Computed values

Formula; Space group; experiment; Method; Result
Tl₂GeSe₃; P-1; -; r2SCAN+rVV10 shifted to the HSE06 gap; "refractive index at 589 nm for light polarized at 37° to a 3.30; refractive index for 589 nm light polarised at an angle of 56° to the b-axis 3.53; refractive index at 589 nm at 37° to the c axis 3.78"
magnesium cobalt oxide MgCoO₂; P2₁/m; -; r2SCAN+U shifted to the HSE06 gap; "refractive index at 589 nm for light polarized at 43° to a 1.93; refractive index at 589 nm at 23° to the c axis 1.95; refractive index at 589 nm for light polarized along b 1.96"
silver indium telluride AgIn₅Te₈; P-42m; -; r2SCAN+rVV10 shifted to the HSE06 gap; "refractive index perpendicular to the c axis at 589 nm 3.39; n (E ∥ c, λ = 589 nm) 3.70"
SrYGaS4; P21/m; -; r2SCAN shifted to the HSE06 gap; "refractive index at 589 nm for light polarized along b 2.36; refractive index at 589 nm at 40° to the c axis 2.39; refractive index at 589 nm for light polarized at 23° to a 2.44"
LiTlMoF6; C2; -; r2SCAN+U shifted to the HSE06 gap; "refractive index at 589 nm for light polarized at 38° to a 1.64; refractive index at 589 nm for light polarized along b 1.66; refractive index at 589 nm at 39° to the c axis 1.70"
C₁₂H₁₆N₆NiO₂S₂; P-1; -; r2SCAN+rVV10 shifted to the HSE06 gap; "refractive index at 589 nm at 37° to the c axis 1.72; refractive index for 589 nm light polarised at an angle of 38° to the b-axis 1.82; refractive index at 589 nm at 53° to the c axis 1.96"
rubidium magnesium protactinium fluoride Rb₂Mg₃PaF₁₂; R-3m; -; r2SCAN shifted to the HSE06 gap; "refractive index perpendicular to the c axis at 589 nm 1.45; n (E ∥ c, λ = 589 nm) 1.44"
(NH₄)₃Ta₂(NH)₃Cl₇; Cmcm; -; r2SCAN+rVV10 shifted to the HSE06 gap; "a-axis refractive index at 589 nm 1.92; refractive index at 589 nm for light polarized along b 2.00; n (E ∥ c, λ = 589 nm) 2.05"
sodium lithium lanthanum bromide NaLi₂LaBr₆; R3; -; r2SCAN+rVV10 shifted to the HSE06 gap; "refractive index perpendicular to the c axis at 589 nm 1.82; n (E ∥ c, λ = 589 nm) 1.81"
manganese chromium titanium oxide MnCrTiO₆; P4₂nm; -; r2SCAN+U shifted to the HSE06 gap; "refractive index perpendicular to the c axis at 589 nm 3.01; n (E ∥ c, λ = 589 nm) 3.71"
C3H9F6N3O2V2; P2221; -; r2SCAN+U+rVV10 shifted to the HSE06 gap; "a-axis refractive index at 589 nm 1.52; refractive index at 589 nm for light polarized along b 1.61; n (E ∥ c, λ = 589 nm) 1.72"
sodium nickel iron fluoride NaNiFeF₆; P-31c; -; r2SCAN+U shifted to the HSE06 gap; "refractive index perpendicular to the c axis at 589 nm 1.53; n (E ∥ c, λ = 589 nm) 1.48"
PrPmO2(O2); Cm; -; r2SCAN shifted to the HSE06 gap; "refractive index at 589 nm at 42° to the c axis 1.95; refractive index at 589 nm for light polarized along b 1.96; refractive index at 589 nm for light polarized at 35° to a 2.06"
Hf₂Pt₂InBi intermetallic; I-42d; -; r2SCAN shifted to the HSE06 gap; "refractive index perpendicular to the c axis at 589 nm 5.37; n (E ∥ c, λ = 589 nm) 5.64"
Ti₂ON₂; P1; -; r2SCAN shifted to the HSE06 gap; "refractive index at 589 nm at 38° to the c axis 3.30; refractive index at 589 nm at 52° to the c axis 3.38; refractive index for 589 nm light polarised at an angle of 28° to the b-axis 3.42"
cobalt vanadium selenide Co₃VSe₄; R3m; -; r2SCAN shifted to the HSE06 gap; "refractive index perpendicular to the c axis at 589 nm 3.94; n (E ∥ c, λ = 589 nm) 3.48"
cesium rubidium vanadium fluoride Cs₂RbV₃F₁₂; P-1; -; r2SCAN+U shifted to the HSE06 gap; "refractive index at 589 nm at 11° to the c axis 1.52; refractive index for 589 nm light polarised at an angle of 20° to the b-axis 1.52; refractive index nearly perpendicular to (100) at a wavelength of 589 nm 1.56"
lead telluride; P6₃/mmc; PbTe (Fm-3m): refractive index = 5.5 (infrared, over 3.5-40 um), refractive index = 5.48 (at 18520 nm); r2SCAN+rVV10 shifted to the HSE06 gap; "refractive index perpendicular to the c axis at 589 nm 4.56; n (E ∥ c, λ = 589 nm) 8.14"
CsSnAsBr6; P312; -; r2SCAN+rVV10 shifted to the HSE06 gap; "refractive index perpendicular to the c axis at 589 nm 2.22; n (E ∥ c, λ = 589 nm) 2.16"
thallium lanthanum tungsten oxide TlLaW₂O₈; C2/m; -; r2SCAN shifted to the HSE06 gap; "refractive index at 589 nm for light polarized along b 2.21; refractive index at 589 nm at 22° to the c axis 2.22; refractive index at 589 nm for light polarized at 14° to a 2.30"
MnSnSbO₆; C2/c; -; r2SCAN+U shifted to the HSE06 gap; "refractive index at 589 nm at 35° to the c axis 2.27; refractive index at 589 nm for light polarized along b 2.28; refractive index at 589 nm for light polarized at 34° to a 2.32"
rubidium cerium selenide RbCeSe₂; P6₃/mmc; -; r2SCAN+rVV10 shifted to the HSE06 gap; "refractive index perpendicular to the c axis at 589 nm 2.16; n (E ∥ c, λ = 589 nm) 2.06"
YTeAt; Pmmn; -; r2SCAN+rVV10 shifted to the HSE06 gap; "a-axis refractive index at 589 nm 2.86; refractive index at 589 nm for light polarized along b 3.00; n (E ∥ c, λ = 589 nm) 2.67"
Sc2Te2S2O13; P-1; -; r2SCAN shifted to the HSE06 gap; "refractive index for 589 nm light polarised at an angle of 28° to the b-axis 1.83; refractive index at 589 nm for light polarized at 13° to a 1.90; refractive index at 589 nm at 8° to the c axis 1.92"